tetragonal MoOF₂ (I4/m) by r²SCAN+U => total magnetic moment per atom 0.00 μB per atom
tetragonal Ba₂Ca₂Bi₂Se (I4/mmm), n-type conduction by HSE06 + spin-orbit coupling => maximum power factor per unit relaxation time (PF/τ) for Seebeck magnitudes ≥ 100 μV/K at 600 K 7.2 ×10¹⁰ W/(m K² s)
SrCuAuP (P4/nmm), 197Au Mössbauer spectrum by r2SCAN meta-GGA => quadrupole splitting (QS) at the Au site 4.22 mm/s, Au-site V_zz 39.8 ×10²¹ V/m², EFG asymmetry (Au) 0.00
tetragonal Sr₅Zn₃ (P4/mmm) by r2SCAN meta-GGA => unscreened plasma frequency 3.41 eV, Fermi-surface rms average of v_F 5.00 ×10⁵ m/s, ρ_0λ product 24.0 ×10⁻¹⁶ Ω m², lowest free-carrier plasma energy 2.65 eV, ħω_p (max) 3.73 eV, resistivity scaling figure of merit ρλ for the best axis 19.1 ×10⁻¹⁶ Ω m²
orthorhombic CsRb₂PtO₄ (Immm) by r²SCAN + spin-orbit coupling => orbital moment of Pt for a-axis magnetisation -0.004 Bohr magnetons, orbital moment of O for a-axis magnetisation 0.029 Bohr magnetons
orthorhombic Zr₃NiIr₂ZnGa₂ (Amm2) by r2SCAN meta-GGA => Ir-site V_zz 38.3 ×10²¹ V/m², EFG asymmetry (Ir) 0.01
orthorhombic CdZn₃O₄ (Pmn2₁), Li-for-Cd substitution (LiCd), under the most favorable growth conditions for the defect by r²SCAN with HSE06 band edges => formation energy for E_F in the middle of the band gap 1.05 eV
BiSb3Te3S3 (Cm) by r²SCAN + spin-orbit coupling (remark: The undoped crystal's own electrons and holes change the coefficient by 10 μV/K or more up to 10¹⁸ per cm³ at 300 K, up to 10¹⁹ at 600 K and up to 10¹⁹ at 900 K, and the second set's often at heavier doping and lower temperature too. Those values hang on the gap, and on giving electrons and holes the same relaxation time. r2SCAN usually makes a gap too narrow. HSE06 gives these bands a gap of 0.27 eV) => intrinsic S at 900 K -16 μV K⁻¹
rhombohedral YCo₃H₂ (R3̄m) by r2SCAN meta-GGA => elastic constant C44 20.9 GPa, elastic constant C14 10.5 GPa
hexagonal Co₃Ru (P6̄m2) by r2SCAN meta-GGA => one-dimensional r.m.s. amplitude of vibration of cobalt atoms at 0 K 0.041 Å, one-dimensional r.m.s. amplitude of vibration of ruthenium atoms at 0 K 0.032 Å
Ti2RhPt (C2/m) by r2SCAN meta-GGA => Pt-site V_zz -3.20 ×10²¹ V/m², EFG asymmetry (Pt) 0.77
TaPtGa (F-43m), Ga vacancy by HSE06 hybrid DFT (remark: further charges may be stable) => (+/0) CTL above the VBM 0.66 eV, (+/0) CTL below the CBM 0.97 eV, (0/-) CTL above the VBM 0.78 eV, (0/-) CTL below the CBM 0.85 eV, (-/2-) CTL above the VBM 0.98 eV, (-/2-) CTL below the CBM 0.65 eV
Rb8I4Br3 (C2/m) by r²SCAN+rVV10 => m_h* (∥ b) 3.2 mₑ, effective mass of holes along c* 3.2 mₑ, a-axis hole mass m_h,a 5.5 mₑ
SrCa2RhO5 (Immm) by HSE06 hybrid DFT => theoretical direct band gap 1.63 eV
hexagonal CaNiO₃ (P6₃mc), free holes by HSE06 + spin-orbit coupling => absolute Seebeck coefficient S(T = 300 K) at doping level N = 1e+18 cm⁻³ 566 μV K⁻¹, absolute Seebeck coefficient S(T = 300 K) at doping level N = 1e+19 cm⁻³ 369 μV K⁻¹, absolute Seebeck coefficient S(T = 300 K) at doping level N = 1e+20 cm⁻³ 182 μV K⁻¹, absolute Seebeck coefficient S(T = 300 K) at doping level N = 1e+21 cm⁻³ 73 μV K⁻¹
trigonal Sr₃Pd₂Pt₂Ga₄ (P3̄m1) by r2SCAN meta-GGA => Pt-site V_zz 21.8 ×10²¹ V/m², EFG asymmetry (Pt) 0.00